Calculations on a (101̄0)-oriented Cd₅ZnSe₆ surface in P31m (6.4 Å thick film) with LDA yield an ionization energy of 6.01 eV.
With r2SCAN, we obtain for a (112̄0)-oriented YCuSi surface in P6̄m2 (4.1 Å thick film) a surface energy of 1.63 J/m².